Calculated properties

compound  space group  system  functional  remark  result  measured
KCo2S2  I4/mmm, No. 139  -  MS-PBEl  -  near-Fermi-level density of states (DOS, window half-width ≈ 0.2 eV) 0.501 states/eV per atom; spin polarization near the Fermi level -5.41 %; maximum spin magnetic moment on a single atom 2.102 μ_B  -
Sc3CoPt2  P4/mmm, No. 123  -0.75% equibiaxial strain in (001)  SCAN  -  near-Fermi-level density of states (DOS, window half-width ≈ 0.2 eV) 0.409 states/eV per atom  -
BaMg4GeSi2  P4/mmm  -  BEEF-vdW  -  near-Fermi-level density of states (DOS, window half-width ≈ 0.2 eV) 0.146 states/eV per atom  -
ZrPd6Bi  P4/mmm, No. 123  -  DFT (r2SCAN)  doubtful  near-Fermi-level density of states (DOS, window half-width ≈ 0.2 eV) 0.435 states/eV per atom  -
NiAs-type ScTe  -  -  r2SCAN+rVV10  -  near-Fermi-level density of states (DOS, window half-width ≈ 0.2 eV) 0.754 states/eV per atom; average Fermi velocity 3.076 10⁵ m/s; G_VRH 38.97 GPa; Hill-averaged Young's modulus 98.47 GPa; C11 100.4 GPa; C12 37.28 GPa  -
Nb2Mo2AgCu3  P4mm, No. 99  +0.8% equibiaxial strain in (001)  DFT (r2SCAN)  -  near-Fermi-level density of states (DOS, window half-width ≈ 0.2 eV) 0.742 states/eV per atom; energy relative to the unstrained structure 1.618 meV/atom; mean biaxial stress (tension positive) 2.398 GPa  -
La3Mg4Sc  P4/mmm, No. 123  -  hybrid DFT (HSE06)  -  near-Fermi-level density of states (DOS, window half-width ≈ 0.2 eV) 0.939 states/eV per atom  -
YCuO3  Pm-3m, No. 221  -  TASK  -  near-Fermi-level density of states (DOS, window half-width ≈ 0.2 eV) 0.192 states/eV per atom  -
Nb4Cu  Fmmm, No. 69  -  DFT-PBEsol  -  near-Fermi-level density of states (DOS, window half-width ≈ 0.2 eV) 0.882 states/eV per atom  -
Heusler MnCo2Ge  -  biaxially strained by +3% in the (001) plane, cell otherwise fixed  hybrid DFT (HSE06)  -  near-Fermi-level density of states (DOS, window half-width ≈ 0.2 eV) 0.462 states/eV per atom; spin polarization near the Fermi level -35.75 %; maximum spin magnetic moment on a single atom 3.793 μ_B  unstrained MnCo2Ge (L21, Fm-3m): ordered moment = 3.6 μB (for Mn)
L12 FePd3  -  -2.4% axial strain along [110] at fixed cross-section  DFT (r2SCAN)  -  near-Fermi-level density of states (DOS, window half-width ≈ 0.2 eV) 0.540 states/eV per atom; average Fermi velocity 3.788 10⁵ m/s; spin polarization near the Fermi level -49.35 %; maximum spin magnetic moment on a single atom 3.556 μ_B; energy relative to the unstrained structure 8.580 meV/atom; uniaxial stress (tension positive) -8.363 GPa  unstrained FePd3 (Pm-3m): ordered moment = 2.86 μB (for Fe, ordered alloy, neutron diffraction)
UIrGa5  P4/mmm  +0.5% uniaxial strain along [100]  r2SCAN+SOC  -  near-Fermi-level density of states (DOS, window half-width ≈ 0.2 eV) 0.543 states/eV per atom  -
D03 Cu3Al  -  -0.75% equibiaxial strain in (110)  SCAN+rVV10  -  near-Fermi-level density of states (DOS, window half-width ≈ 0.2 eV) 0.249 states/eV per atom; average Fermi velocity 12.30 10⁵ m/s; energy relative to the unstrained structure 2.072 meV/atom; mean biaxial stress (tension positive) -2.253 GPa  -
TiIr2Ga  Fm-3m, No. 225  -  AM05  -  near-Fermi-level density of states (DOS, window half-width ≈ 0.2 eV) 1.316 states/eV per atom; average Fermi velocity 1.840 10⁵ m/s  -
TiAsSe4  P2/m, No. 10  cell parameters taken from TiAsS4  r2SCAN+D3(BJ)  -  near-Fermi-level density of states (DOS, window half-width ≈ 0.2 eV) 0.373 states/eV per atom  -
Fe5SbAs3  Imm2, No. 44  under +4.5% shear between [001] and [100]  DFT (r2SCAN)  -  near-Fermi-level density of states (DOS, window half-width ≈ 0.2 eV) 0.621 states/eV per atom; spin polarization near the Fermi level -41.70 %; maximum spin magnetic moment on a single atom 2.879 μ_B; energy relative to the unstrained structure 3.847 meV/atom; shear stress τ 1.753 GPa  -
Ca2PdCuP2  P-6m2, No. 187  +1% equibiaxial strain in (0001)  DFT-PBEsol  -  near-Fermi-level density of states (DOS, window half-width ≈ 0.2 eV) 0.273 states/eV per atom; energy relative to the unstrained structure 2.796 meV/atom; mean biaxial stress (tension positive) 2.411 GPa  -
UPtAs2  P4/nmm, No. 129  -  DFT (r2SCAN)  -  near-Fermi-level density of states (DOS, window half-width ≈ 0.2 eV) 0.832 states/eV per atom; spin polarization near the Fermi level 44.54 %; maximum spin magnetic moment on a single atom 1.940 μ_B  -
MgRuIn  Amm2, No. 38  -  r2SCAN+D3(BJ)-ATM  -  near-Fermi-level density of states (DOS, window half-width ≈ 0.2 eV) 0.372 states/eV per atom  -
PtMo2Se2Te4  P-6m2  -2% biaxial strain in the (0001) plane  r2SCAN+rVV10  -  near-Fermi-level density of states (DOS, window half-width ≈ 0.2 eV) 0.360 states/eV per atom; energy relative to the unstrained structure 8.612 meV/atom; mean biaxial stress (tension positive) -2.758 GPa  -
Hf2PtNiSi4  Pm, No. 6  -1.5% equibiaxial strain in (001)  DFT-PBEsol  -  near-Fermi-level density of states (DOS, window half-width ≈ 0.2 eV) 0.269 states/eV per atom; energy relative to the unstrained structure 4.713 meV/atom; mean biaxial stress (tension positive) -3.516 GPa  -
Hg4SiGe3  R3m  -  WC  -  near-Fermi-level density of states (DOS, window half-width ≈ 0.2 eV) 0.410 states/eV per atom  -
Au2Ag3NiIn2  Amm2, No. 38  cell parameters taken from Au2Cu3NiIn2  hybrid DFT (HSE06)  -  near-Fermi-level density of states (DOS, window half-width ≈ 0.2 eV) 0.261 states/eV per atom  -
Pd7Tl  Fm-3m, No. 225  -  rev-vdW-DF2  -  near-Fermi-level density of states (DOS, window half-width ≈ 0.2 eV) 1.461 states/eV per atom  -
CoSc2O  R-3m, No. 166  -3% axial strain along [0001] at fixed cross-section  hybrid DFT (HSE06)  -  near-Fermi-level density of states (DOS, window half-width ≈ 0.2 eV) 0.439 states/eV per atom; average Fermi velocity 4.700 10⁵ m/s; energy relative to the unstrained structure 10.35 meV/atom; uniaxial stress (tension positive) -8.126 GPa  -
Nb3Pt4  I4/mmm  -  DFT-PBEsol  -  near-Fermi-level density of states (DOS, window half-width ≈ 0.2 eV) 0.640 states/eV per atom  -
Y2Ag2Al3  C2/m, No. 12  -  r2SCAN+rVV10  -  near-Fermi-level density of states (DOS, window half-width ≈ 0.2 eV) 0.427 states/eV per atom  -
CaCoSb2  P4/nmm  at 6 GPa  PBEsol+SOC  -  near-Fermi-level density of states (DOS, window half-width ≈ 0.2 eV) 0.559 states/eV per atom; maximum spin magnetic moment on a single atom 0.583 μ_B; largest orbital moment magnitude on any atom 0.043 μ_B  -
V3HfCN3  P4/mmm, No. 123  -  rVV10  doubtful  near-Fermi-level density of states (DOS, window half-width ≈ 0.2 eV) 0.805 states/eV per atom; maximum spin magnetic moment on a single atom 1.041 μ_B  -
CoNi3  P4/nmm  -  DFT-PBEsol  -  near-Fermi-level density of states (DOS, window half-width ≈ 0.2 eV) 1.383 states/eV per atom; spin polarization near the Fermi level -76.28 %; G_VRH 112.0 GPa; Hill-averaged Young's modulus 290.0 GPa; C11 422.6 GPa; C12 91.53 GPa  -
VCoGe  P4/nmm, No. 129  -  DFT-PBEsol  -  near-Fermi-level density of states (DOS, window half-width ≈ 0.2 eV) 0.405 states/eV per atom; G_VRH 59.56 GPa; Hill-averaged Young's modulus 159.9 GPa; C11 270.2 GPa; C12 135.2 GPa; C13 103.3 GPa  -
Mg4Sn3  Immm, No. 71  under +3.6% shear between [100] and [010]  DFT-PBEsol  -  near-Fermi-level density of states (DOS, window half-width ≈ 0.2 eV) 0.403 states/eV per atom; energy relative to the unstrained structure 1.272 meV/atom; shear stress τ 0.501 GPa  -